{"formula": "MnV4O5", "sg": "P-1", "xc": "r2SCAN+U", "formation energy [eV per atom]": -2.09}
{"formula": "LiWS2", "sg": "P-1", "xc": "r2SCAN meta-GGA", "formation energy [eV per atom]": -1.01}
{"formula": "F11Rb7V2", "sg": "I4/mmm, tetragonal", "xc": "r2SCAN meta-GGA", "formation energy [eV per atom]": -2.98}
{"formula": "CuFeI6K2", "sg": "P21/c, monoclinic", "xc": "r2SCAN+rVV10", "formation energy [eV per atom]": -0.78}
{"formula": "IrPtSn2Sr2", "sg": "Pmc21, orthorhombic", "xc": "r2SCAN meta-GGA", "formation energy [eV per atom]": -0.74}
{"formula": "Er2PtRh", "sg": "P4/mmm, tetragonal", "xc": "r2SCAN meta-GGA", "formation energy [eV per atom]": -1.18}
{"formula": "CrCs2F6K", "sg": "Fm-3m, cubic", "xc": "r2SCAN+U", "formation energy [eV per atom]": -3.15}
{"formula": "CuORb", "sg": "Cmcm, orthorhombic", "xc": "r2SCAN+rVV10", "formation energy [eV per atom]": -1.06}
{"formula": "Co2GeSe3", "sg": "P21, monoclinic", "xc": "r2SCAN meta-GGA", "formation energy [eV per atom]": -0.24}
{"formula": "rock salt NZr", "xc": "r2SCAN+rVV10", "formation energy [eV per atom]": -2.02, "measured": "formation enthalpy = -87 kcal/mol (298 K)"}
{"formula": "BeCr3", "sg": "Pm-3n, cubic", "xc": "DFT (PBE)", "formation energy [eV per atom]": -0.03}
{"formula": "La2SeI4", "sg": "C2/m", "xc": "r2SCAN+rVV10", "formation energy [eV per atom]": -1.88}